[r2SCAN+rVV10] KLiCuI3 (space group P21/m): mean Bader charge on potassium atoms = 0.82 e, mean Bader charge on lithium atoms = 0.91 e, mean Bader charge on copper atoms = 0.34 e, mean Bader charge on iodine atoms = -0.69 e
[r2SCAN meta-GGA] VMn₂NiP₂ (space group Pmc2₁): Fermi-level density of states = 0.14 per eV per atom
[r2SCAN meta-GGA] Sc₄Ir₂Zn (space group R3̄m): imaginary part of the interband dielectric function at 3 eV = 12, imaginary part of the interband dielectric function at 5 eV = 9.8
[r2SCAN meta-GGA] SrPt₂Ga₂ (space group I4/mmm): strontium electric field gradient (V_zz) = -4.56 ×10²¹ V/m², asymmetry parameter of the electric field gradient at Sr = 0.00, abs(C_Q) for Sr = 33.6 MHz, highest Sr NQR frequency = 5.61 MHz, gallium electric field gradient (V_zz) = -0.04 ×10²¹ V/m²